Task: estimate the r²SCAN result for Mn3Pt12Al (No. 123).
Answer: V/N 14.9 Å3/atom

Q: What does r²SCAN give for Ta4CoB (No. 124)?
A: The Bader volume averaged over Ta sites is 15.3 Å³, the Bader volume averaged over Co sites is 13.9 Å³ and the Bader volume averaged over B sites is 11.8 Å³.